Simulation summary

[r²SCAN] Li3Ni4Ge4 (I-43m): mean atoms-in-molecules (AIM) charge on Li = 0.89 e, mean atoms-in-molecules (AIM) charge on Ni = -0.43 e, mean atoms-in-molecules (AIM) charge on Ge = -0.23 e
[r²SCAN] Li₄TaO₅ (I4/m): mean atoms-in-molecules (AIM) charge on Li = 0.90 e, mean atoms-in-molecules (AIM) charge on Ta = 2.98 e, mean atoms-in-molecules (AIM) charge on O = -1.32 e
[r²SCAN+rVV10] BaCa₃S₄ (P6₃/mmc): mean atoms-in-molecules (AIM) charge on Ba = 1.41 e, mean atoms-in-molecules (AIM) charge on Ca = 1.52 e, mean atoms-in-molecules (AIM) charge on S = -1.49 e
[r²SCAN] KTlW₂O₈ (C2/c): mean atoms-in-molecules (AIM) charge on K = 0.89 e, mean atoms-in-molecules (AIM) charge on Tl = 1.80 e, mean atoms-in-molecules (AIM) charge on W = 3.09 e, mean atoms-in-molecules (AIM) charge on O = -1.11 e
[r²SCAN] TeO2 (Fdd2): mean atoms-in-molecules (AIM) charge on Te = 2.41 e, mean atoms-in-molecules (AIM) charge on O = -1.20 e
[r²SCAN+rVV10] CsCuHfTeSe₂ (P2₁/m): mean atoms-in-molecules (AIM) charge on Cs = 0.78 e, mean atoms-in-molecules (AIM) charge on Cu = 0.30 e, mean atoms-in-molecules (AIM) charge on Hf = 2.00 e, mean atoms-in-molecules (AIM) charge on Te = -0.93 e, mean atoms-in-molecules (AIM) charge on Se = -1.07 e
[r²SCAN+rVV10] C₈H₈Ag₂N₄O₅S (P1̄): mean atoms-in-molecules (AIM) charge on Ag = 0.70 e, mean atoms-in-molecules (AIM) charge on C = 0.27 e, mean atoms-in-molecules (AIM) charge on O = -1.38 e, mean atoms-in-molecules (AIM) charge on N = -0.72 e, mean atoms-in-molecules (AIM) charge on H = 0.28 e, mean atoms-in-molecules (AIM) charge on S = 4.04 e
[r²SCAN] TiRh₄Al₃ (P4/mmm): mean atoms-in-molecules (AIM) charge on Ti = 1.53 e, mean atoms-in-molecules (AIM) charge on Rh = -1.87 e, mean atoms-in-molecules (AIM) charge on Al = 1.99 e